Q: What does HISS give for orthorhombic Mg4 S1 Se2 Te1 (Pmm2, orthorhombic)?
A: The lowest zone-centre optic mode frequency (negative when imaginary) is 54.19 cm^-1.

Task: estimate the GGA-PBEsol result for monoclinic Bi2 In1 S3 Sc6 (C2/m, monoclinic) (fixed Sc6InGa2S3 cell).
Answer: lowest zone-centre optic mode frequency (negative when imaginary) 53.48 cm^-1

Task: estimate the PET-OMat-S (machine-learned potential) result for tetragonal As1 Mn2 (P4/nmm, tetragonal) (+3% axial strain in the [100] direction).
Answer: lowest zone-centre optic mode frequency (negative when imaginary) 53.98 cm^-1

Task: estimate the HSE result for LaAuGa6 (P4/mmm) (at 10 GPa).
Answer: lowest zone-centre optic mode frequency (negative when imaginary) 42.36 cm^-1

Task: estimate the HSE result for Sc2NiGa (P4/mmm).
Answer: lowest zone-centre optic mode frequency (negative when imaginary) 91.40 cm^-1

Q: What does rVV10 give for CaVBr5Cl (P1)?
A: The lowest zone-centre optic mode frequency (negative when imaginary) is 22.06 cm^-1.

Task: estimate the PET-OMAD-S (machine-learned potential) result for chalcopyrite ZnGeAs2.
Answer: lowest zone-centre optic mode frequency (negative when imaginary) 67.04 cm^-1

Q: What does GGA-PBEsol give for Cd5HgSe4Te2 (P3m1)?
A: The lowest zone-centre optic mode frequency (negative when imaginary) is 18.10 cm^-1, the direction-averaged lattice contribution to the thermal conductivity at room temperature is 2.116 W m⁻¹ K⁻¹, the lattice thermal conductivity perpendicular to the c axis at room temperature is 2.260 W m⁻¹ K⁻¹ and the orientation-averaged phonon thermal conductivity at room temperature for isotopically pure material is 2.137 W m⁻¹ K⁻¹.

Task: estimate the GGA-PBEsol result for Ti5VNiPd (Pmm2) (+4.5% biaxial strain in the (100) plane, other dimensions held).
Answer: lowest zone-centre optic mode frequency (negative when imaginary) 122.0 cm^-1

Q: What does GGA-PBEsol give for rhombohedral Al2 Ga2 P3 Sb1 (R3m, rhombohedral)?
A: The lowest zone-centre optic mode frequency (negative when imaginary) is 48.28 cm^-1, the direction-averaged lattice contribution to the thermal conductivity at room temperature is 18.11 W m⁻¹ K⁻¹, the lattice thermal conductivity perpendicular to the c axis at room temperature is 21.71 W m⁻¹ K⁻¹ and the orientation-averaged phonon thermal conductivity at room temperature for isotopically pure material is 18.52 W m⁻¹ K⁻¹.

Task: estimate the PBEsol+D3 result for cubic Cl3 Mg1 Rb1 (Pm-3m, cubic) (-0.5% isotropic strain within the (110) plane).
Answer: lowest zone-centre optic mode frequency (negative when imaginary) 81.92 cm^-1

Task: estimate the GFN1-xTB (tight binding) result for tetragonal B3 In1 P4 (P-4m2, tetragonal).
Answer: lowest zone-centre optic mode frequency (negative when imaginary) -82.27 cm^-1

Task: estimate the HSE result for monoclinic Cs1 Nb1 Rb2 Se3 Te1 (Cm, monoclinic) (uniaxial strain ∥ [010]: +3%, transverse dimensions constant).
Answer: lowest zone-centre optic mode frequency (negative when imaginary) 21.55 cm^-1

Q: What does GGA-PBEsol give for orthorhombic Mg2 S3 Te1 Zn2 (Amm2, orthorhombic) (at a pressure of 2 GPa)?
A: The lowest zone-centre optic mode frequency (negative when imaginary) is 41.02 cm^-1.

Task: estimate the r²SCAN result for CaPbF6 (Fm-3m).
Answer: lowest zone-centre optic mode frequency (negative when imaginary) -30.19 cm^-1, relative permittivity εr (electronic contribution, averaged over directions) 1.973, long-wavelength refractive index n∞ averaged over polarisation directions 1.405 and extraordinary minus ordinary refractive index 0.000

Q: What does GGA-PBEsol give for trigonal S1 Zn1 (P3m1, trigonal) (+3.6% shear deformation between [0001] and [1-100])?
A: The lowest zone-centre optic mode frequency (negative when imaginary) is 32.78 cm^-1, the relative permittivity εr (electronic contribution, averaged over directions) is 6.070 and the long-wavelength refractive index n∞ averaged over polarisation directions is 2.464.
As measured, unstrained S1 Zn1 (cubic, F-43m) has a refractive index of 2.3 (at 1060 nm, 298 K). As measured, unstrained S1 Zn1 (phase not stated) has an electronic permittivity of 5.07 (square of refractive index, labelled sodium D line).

Task: estimate the PET-OMat-S (machine-learned potential) result for cubic C1 Hf3 Sn1 (Pm-3m, cubic).
Answer: lowest zone-centre optic mode frequency (negative when imaginary) 105.6 cm^-1

Task: estimate the HSE result for tetragonal Al2 Si1 Sn1 Sr1 (I4mm, tetragonal) (remark: doubtful: it relaxed to a cell whose proportions differ from the given one's by over 8%).
Answer: lowest zone-centre optic mode frequency (negative when imaginary) 82.55 cm^-1

Task: estimate the PET-OMat-S (machine-learned potential) result for monoclinic B1 In2 N1 P2 (Cm, monoclinic).
Answer: lowest zone-centre optic mode frequency (negative when imaginary) 79.55 cm^-1

Task: estimate the GGA-PBEsol result for tetragonal Ga1 La2 Pd1 (P4/mmm, tetragonal).
Answer: lowest zone-centre optic mode frequency (negative when imaginary) 62.46 cm^-1

Q: What does GGA-PBEsol give for tetragonal Fe1 Mn3 Ni2 (P4/mmm, tetragonal) (biaxially strained by +3% in the (110) plane, cell otherwise fixed)?
A: The lowest zone-centre optic mode frequency (negative when imaginary) is 127.2 cm^-1.

Task: estimate the GGA-PBEsol result for GeSi5C5Sn (P3m1) (at 5 GPa).
Answer: lowest zone-centre optic mode frequency (negative when imaginary) 61.60 cm^-1

Task: estimate the HSE result for LaScPt2Zn (I-4m2) (+3% biaxial strain in the (001) plane).
Answer: lowest zone-centre optic mode frequency (negative when imaginary) 65.36 cm^-1

Task: estimate the r²SCAN result for trigonal Ag1 Au1 Co1 In2 (P3m1, trigonal).
Answer: lowest zone-centre optic mode frequency (negative when imaginary) 21.97 cm^-1

Q: What does GGA-PBEsol give for orthorhombic Ba1 Sb2 Sn1 Zn1 (Cmc21, orthorhombic) (at a pressure of 2 GPa)?
A: The lowest zone-centre optic mode frequency (negative when imaginary) is 42.26 cm^-1.

Task: estimate the GGA-PBEsol result for TiNb5 (C2/m).
Answer: lowest zone-centre optic mode frequency (negative when imaginary) 110.8 cm^-1

Task: estimate the GGA-PBEsol result for MoPtO4 (I41md) (on the lattice of MnPtO4).
Answer: lowest zone-centre optic mode frequency (negative when imaginary) -132.4 cm^-1

Q: What does r²SCAN give for tetragonal Al1 N2 Sc1 (P-4m2, tetragonal) (at a pressure of 6 GPa)?
A: The lowest zone-centre optic mode frequency (negative when imaginary) is 279.1 cm^-1, the direction-averaged lattice contribution to the thermal conductivity at room temperature is 97.20 W m⁻¹ K⁻¹, the lattice thermal conductivity perpendicular to the c axis at room temperature is 114.8 W m⁻¹ K⁻¹, the c-axis κ_lat at room temperature is 62.09 W m⁻¹ K⁻¹ and the orientation-averaged phonon thermal conductivity at room temperature for isotopically pure material is 97.28 W m⁻¹ K⁻¹.

Q: What does HSE give for orthorhombic Ca1 Mg1 S1 Se1 (Amm2, orthorhombic) (-1.2% axial strain in the [010] direction)?
A: The lowest zone-centre optic mode frequency (negative when imaginary) is -120.6 cm^-1.

Q: What does r²SCAN give for tetragonal Ge9 Si1 (I-4m2, tetragonal) (+1.6% axial strain in the [110] direction)?
A: The lowest zone-centre optic mode frequency (negative when imaginary) is 66.52 cm^-1.

Q: What does BEEF-vdW give for tetragonal As2 Au1 In3 Te2 (P-4m2, tetragonal)?
A: The lowest zone-centre optic mode frequency (negative when imaginary) is 11.41 cm^-1.

Task: estimate the GGA-PBEsol result for trigonal S1 Se1 Zn2 (P3m1, trigonal).
Answer: lowest zone-centre optic mode frequency (negative when imaginary) 59.36 cm^-1, direction-averaged lattice contribution to the thermal conductivity at room temperature 18.29 W m⁻¹ K⁻¹, lattice thermal conductivity perpendicular to the c axis at room temperature 18.71 W m⁻¹ K⁻¹, c-axis κ_lat at room temperature 17.44 W m⁻¹ K⁻¹ and orientation-averaged phonon thermal conductivity at room temperature for isotopically pure material 19.19 W m⁻¹ K⁻¹